First-principles data

Ruddlesden-Popper Ba2ZrO4 (No. 139), point defect Ga_Zr, 1 of 5 replaced / r²SCAN+D3(BJ)-ATM / energy of substitution 7.16 eV
TiV3 (P4/nmm), (100) surface, 8.9 Å film / r²SCAN+rVV10 / calculated electronic band gap 0.00 eV
GdNi4As2 (No. 136) / SevenNet-l3i5 (machine-learned potential) / stiffness matrix element C44 57.55 GPa / Poisson's ratio from the Hill-averaged bulk and shear moduli 0.348 / isotropic aggregate VP 4.838 km/s / transverse wave speed cT in a polycrystalline solid 2.337 km/s / θD from the mean sound velocity 322.6 K
Cs2TcBr6 (110) (No. 225), 11.1 Å thick layer / optB88-vdW (remark: doubtful: it includes the strain energy of another functional's geometry) / surface energy 0.26 J/m2